Hf₃ZrO₈ in I4̄2m, neutral interstitial Li (Liᵢ), periodic cell with 24 atoms by optB88-vdW -> net μ_spin per cell 0.999 μB, maximum atom-resolved spin moment 0.192 μB
Al8Se5S3 in P3m1, Sn substituting for Al (site 5 of 8), 1 in 24 by rev-vdW-DF2 (remark: doubtful) -> net μ_spin per cell 0.369 μB, maximum atom-resolved spin moment 0.029 μB
MgSc₂GeO₆ in P2₁/c, P substitutional on O (P_O) (site 1 of 3), 1 out of 24 by DFT-r2SCAN -> net μ_spin per cell 1 μB, maximum atom-resolved spin moment 0.328 μB
Ge2SiN4 in Imma, neutral Ge vacancy (4-fold site), 28-atom cell by LAK -> net μ_spin per cell 0.037 μB, maximum atom-resolved spin moment 0.090 μB
BiSb₅Te₆ in P3m1, Ge substitutional on Sb (Ge_Sb) (site 5 of 5), doped with 6.67% germanium by revPBE+D3(BJ) (remark: doubtful) -> net μ_spin per cell 0.170 μB, maximum atom-resolved spin moment 0.018 μB
AlS (aluminum monosulfide), Sn substitutional on Al (Sn_Al) in a sheet, 1 out of 18 by r2SCAN+D3(BJ) (remark: doubtful) -> net μ_spin per cell 0.500 μB, maximum atom-resolved spin moment 0.041 μB
BeCdHgSe₃ in P3m1, Ga substitutional on Be (Ga_Be), 1 out of 4 by DFT-HSE06 (remark: doubtful: a missing or small moment may come from starting with too little spin, or none) -> net μ_spin per cell 0.000 μB, maximum atom-resolved spin moment 0.000 μB
antifluorite magnesium germanide, neutral interstitial B (Bᵢ), periodic cell with 24 atoms by DFT-r2SCAN (remark: doubtful) -> net μ_spin per cell 0.036 μB, maximum atom-resolved spin moment 0.010 μB